| formula | space group | system | method | remark | result |
|---|---|---|---|---|---|
| W | Im-3m | Mn on W's site next to a vacancy of W, in the lowest form on its migration path | RPBE | the same calculation in PBEsol missed its lab check | minimum principal component of the elastic dipole tensor (positive = expansive) -15.1 eV; intermediate eigenvalue of the elastic dipole tensor (positive for lattice expansion) -15.1 eV; largest principal value of the elastic dipole tensor (positive for lattice expansion) -14.8 eV |
| Ge–O bond-breaking reaction in the etching of SiGe oxide by aqueous HF with H₃O⁺, modeled by the Ge(OH)F₂-OSiH₃ cluster | - | 3 further explicit waters, etchant at 1 mol/L, its parts already together, associative path | ωB97M-V/SMD//B3LYP-D4 | this method missed its lab check | ΔE(IM3, adduct) relative to separated reactants -92.4 kJ/mol; E_elec rel. to isolated reactants (TS4, Ge-O breaking) -50.9 kJ/mol; electronic energy change from the isolated reactants to the product complex -96.4 kJ/mol |
| amorphous Ga2O3 | - | O atom (bonded to 3 Ga; 3.12 Å from the defect) at interstitial H (charge +1; as a hydroxyl; nearest metals Ga at 2.5 Å, Ga at 2.5 Å, Ga at 2.7 Å, Ga at 2.9 Å and Ga at 3.1 Å) | LAK on r²SCAN geometries | such values missed their lab check; a learned potential made the glass | ¹⁷O C_Q 5.53 MHz |
| amorphous Ga-Zn-O with Ga:Zn = 2:1 | - | O atom (neighbours Ga at 1.93 Å (which has 5 O), Zn at 1.97 Å (4 O), Ga at 1.98 Å (4 O), Zn at 2.08 Å (4 O); 2.44 Å from the defect) at interstitial H (charge -1; as H on metal; nearest metals Zn at 1.7 Å, Ga at 1.7 Å, Ga at 2.8 Å, Ga at 3.0 Å and Ga at 3.4 Å) | r2SCAN | not checked against measurements; a learned potential made the glass; usually not the lowest form at this charge; without the cell's charged background, about 0.2 eV higher per unit of positive charge; with the core hole its sign may differ | initial-state ΔBE(O 1s) vs. the O mean in the defect-free film -0.08 eV; change in the atom's initial-state O 1s binding energy on introducing the defect -0.37 eV |
| entrance-channel complex of the gas-phase Nb(CH₃O)₅ + AlCl₃ → Nb(CH₃O)₄Cl + Al(CH₃O)Cl₂ exchange reaction | - | singlet | ωB97X-D3(BJ) | - | niobium–oxygen distance for the bond that the reaction cleaves 2.16 Å; Nb–O Mayer BO (bond cleaved in the reaction) 0.37; aluminum–chlorine distance for the bond that the reaction cleaves 2.13 Å; Al–Cl Mayer BO (bond cleaved in the reaction) 1.05; Nb-Cl bond distance (bond that forms during the reaction) 4.04 Å; Mayer bond order for the niobium–chlorine bond established in the course of the reaction 0.03 |
| RuAl | Pm-3m | randomly placed Al vacancies, 6.1 per 100 lattice sites, or 12% of the Al sites, begun with parallel moments | r²SCAN on PBEsol geometries | this functional tends to overestimate metals' moments; relaxed without spin | average magnitude of the atomic magnetic moments 0.07 Bohr magnetons; maximum magnitude of the on-site magnetic moment 0.90 Bohr magnetons |
| amorphous Al3O3N | - | one Ne atom, at one cell's bottleneck, in a ring of 5 Al, 1 N and 4 O atoms, centred 1.61 Å from the nearest atom of the undisturbed glass, closest contact Ne to O 2.12 Å | r²SCAN+rVV10 | a learned potential made the glass | hop length d over the migration barrier 6.2 Å; maximum net displacement of a glass atom in the jump over the barrier 0.4 Å; single-hop migration barrier from the shallower site (coarser settings) 1.05 eV; diffusion barrier of that individual hop from its more stable site, with coarser settings 2.00 eV |
| gaseous Cr(C2Me2)(CO)4⁻ | - | doublet, anion of: (2-butyne)tetracarbonylchromium | ωB97X-D3(BJ) | - | Hirshfeld partial charge on chromium 0.20 e; Hirshfeld charge on the 2-butyne ligand -0.30 e; min. signed Hirshfeld charge on one CO ligand -0.25 e; most positive Hirshfeld charge on a single CO ligand -0.20 e; Hirshfeld spin population on the Cr atom 0.63; Hirshfeld spin population on the 2-butyne ligand 0.1 |
| H-passivated GaN(0001) (2×2) surface with N adatoms | - | reaction NH2(g) + H* → NH3(g) (abstraction by a radical) at a surface N adatom, 1.05 nm² cell | HSE06-D3(BJ)//r²SCAN+rVV10 | not checked against measurements | reaction energy ΔE, separated reactants → separated products 0.10 eV |
| α-quartz silica | - | Al_Si-Ga_Si associate, charge -1, spin 1/2, about C1 symmetry, nucleus: Si with 4 O at 1.58 to 1.62 Å, 3.91 Å from the atom with the most spin | PBEsol on HSE06 geometries | - | net spin within the atom's Voronoi cell 0.001 electrons |
| β-Si3N4(0001) with 6.0 NH2 and 6.0 NH per nm², after 4.0 exchanges per nm² of NH2 for F | - | one impact of a neutral 50 eV Ar atom, incident along the normal, aimed at a point 0.1 Å from the highest Si atom, on a line that passes 0.54 Å from H 0.8 Å above the top and 0.95 Å from N at the top, slab at 0 K, depths below the host's highest atom, negative above it | r²SCAN molecular dynamics | one trajectory, not a mean | E_kin,slab(t = 0.8 fs) 0.00 eV; E_kin,slab(t = 5 fs) 0.00 eV; E_kin,slab(t = 9.2 fs) 0.02 eV; E_kin,slab(t = 13.4 fs) 0.85 eV; E_kin,slab(t = 18 fs) 6.40 eV; E_kin,slab(t = 23.3 fs) 13.91 eV |
| bare InP(110) following fluorine adsorption, 16.3 × 10¹⁴ cm⁻² F added | - | 1.47 nm² cell | rev-vdW-DF2//r²SCAN+rVV10 | a rebuilt layer, which a real surface needn't reach; r2SCAN+rVV10 missed its lab check on level shifts | vacuum level shift relative to the unmodified surface, referenced to the electrostatic potential deep in the slab 0.84 eV |
| clean Al(111) | - | surface Al atom (bonded to 9 Al, and to F of the adsorbate; 0.3 Å above the adsorbate-free surface's top heavy atom; one of 3 alike) beside intact adsorbed MoF6, coverage 0.91 per nm² | RPBE ΔSCF on r²SCAN+rVV10 geometries | its lab check passed, but had no case like this; at best metastable, as a reacted form is lower | binding energy of the Al 2p3/2 photoemission line (zero at the Fermi level, calibrated using one measured line) 73.18 eV; Al 2p3/2 binding energy shift relative to the substrate peak 0.53 eV |
| amorphous In-Zn-O with In:Zn = 1:2 | - | In atom (bonded to 5 O; 3.52 Å from the defect) at interstitial H (charge -1; as a hydroxyl; nearest metals Zn at 2.5 Å, Zn at 2.6 Å, Zn at 2.7 Å, Zn at 2.8 Å and Zn at 2.9 Å) | LAK on r²SCAN geometries | such values missed their lab check, which had only other elements; a learned potential made the glass; it may ionize in a larger cell; metals trap two of the electrons, and in HSE06 such forms are almost never as stable as charge +1; includes a lasting rearrangement of the glass | ¹¹⁵In nuclear quadrupole coupling constant (C_Q) 166 MHz |
| zinc-blende boron nitride | - | Fᵢ defect, charge +1 | r²SCAN + T-matrix | not checked against measurements; the defect's scattering is probably a little low; a charged defect's resonance can depend on the cell's size | f_res,min from the phonon scattering phase shifts, sharp or broad resonance 4.3 THz |
| TiO₂:Zn,Sb (rutile, 1 Zn_Ti + 2 Sb_Ti in 16 f.u.) | - | lowest arrangement found, stress-free, space group P1, the ideal rutile cell's axes a ≤ b, single domain at 0 K and fixed strain | r²SCAN+rVV10 with PBEsol's Born charges and ε∞ | this method missed its lab check; the rutile cell can't hold a distortion that may lower it; a very soft mode makes the permittivity uncertain along one axis; functionals disagree on whether it's polar; the cell is polar, so this may be a frozen ferroelectric's response; its symmetry isn't settled; undoped rutile TiO2 comes out much too soft | smallest eigenvalue of the static dielectric tensor 183; second-largest principal static dielectric constant 479; largest principal zero-frequency dielectric constant 3450 |
| alpha-Al2O3 | R-3c | F on O's site, net spin 0 μB at charge +1 and 1 μB at charge 0 | HISS | one charge is never the lowest (negative U); from an extrapolated curve; such barriers missed their lab check, and real ones can be far lower | classical electron trapping barrier from configuration-coordinate potential energy curves, defect charge +1 before capture 0.42 eV; Marcus activation energy for electron capture by the defect in charge state +1 0.43 eV |
| monoclinic HfO2 | P21/c | F on O's site next to Zr on Hf's site, charge +1, on the O site with 3 Hf at 2.04 to 2.14 Å, atom: Hf with 6 O at 2.04 to 2.22 Å and 1 F at 2.18 Å, 2.2 Å from the defect | HSE06 ΔSCF on r²SCAN geometries | such values missed their lab check, which had only other elements; the frozen core may make Hf's shifts 10 to 20% too large | Hf 4f BE shift vs. pristine crystal 0.56 eV |
| clean Cu(110) | - | ordered monolayer of the thiol C12H26S (R-SH → RS* + ½ H2, R = dodecyl), 3.72 molecules per nm², 1 per cell | rev-vdW-DF2 | this kind of calculation missed its lab check; without the metal adatoms that real thiolates bind | molecular layer thickness, taken as the vertical distance from the uncoated surface's top atom to the layer's top atom, H not counted 11.5 Å |
| D1a WNi₄ | - | (100) top surface, current in that plane and perpendicular to [001], single crystal with fully diffuse surfaces | r²SCAN + a Boltzmann size-effect model | not checked against measurements; its bulk resistivity comes from a calculation that missed its lab check | square-wire resistivity at 295 K and 5 nm linewidth 63.1 uOhm cm; square-wire resistivity at 295 K and 10 nm linewidth 47.6 uOhm cm; square-wire resistivity at 295 K and 20 nm linewidth 39.8 uOhm cm |
| gas-phase oxidative addition Pt(acac)2 + CH3OH → PtH(CH3O)(acac)2 | - | acac: acetylacetonate | PW6B95-D3(BJ)//ωB97X-D3(BJ) | the same calculation in ωB97M-V missed its lab check on activation energies | enthalpy of activation at 298 K (singlet pathway, from separated reactants) 198.9 kJ/mol |
| sinoite (disilicon dinitride oxide) | - | N_O-v_O associate, in its lowest form at each charge | DD-r²SCAN | its two charges lie on unlike sites or axes; not checked against measurements | transition level ε(+1/0) measured from the VBM 2.61 eV; ∂(ε(+1/0) − E_VBM)/∂P -87 meV/GPa; linear pressure coefficient of E_CBM − ε(+1/0) 150 meV/GPa |
| O vacancy with added NH near the interface of Al2O3 on Al0.25Ga0.75N(0001) | - | 0.8 Å into the amorphous Al2O3 from interface 1, the Ga face, (0001), of Al0.25Ga0.75N against Al2O3 | TASK | one site in one model; shallow levels aren't counted | charge state stable throughout the band gap of Al₀.₂₅Ga₀.₇₅N 0.00 e |
| Al4Sb3As | P-43m | Si on Al's site, an ordered alloy | r²SCAN+rVV10 with HSE06 band edges | this method missed its lab check | highest thermodynamically stable charge state 1 e; lowest stable charge state q 0.00 e |